DFT results

crystal  space group  system  method  computed bandgap [eV]
ordered Cd0.5Mg0.5S0.25Se0.75  P3m1  -  HSE06  2.25
ZrAs2O6F2  P-3m1  -  DD-RSH-CAM  8.57
Mo3S3Se2Te  Cm  -0.75% biaxial strain in the (001) plane  mTASK  1.31
OsAl2  I4/mmm  -  r²SCAN0  1.70
CaPbCdO2ICl  Cm  -  DD-RSH-CAM  4.77
AuBS2  P21  -  AK13  1.12
Ti5Cu3  P-4m2  -  PBEsol  0.00
ScZrAl4  F-43m  on the lattice of ScZrGa4  r²SCAN+SOC  0.00
CoZn3  I4/mmm  -  HSE06  0.00
V6AlGe  Pm-3  -  PBEsol+DMFT  0.00
Ta2CrMn  P4/mmm  -  HISS  0.00
P2Se3  P-3m1  -  r²SCAN+rVV10  0.21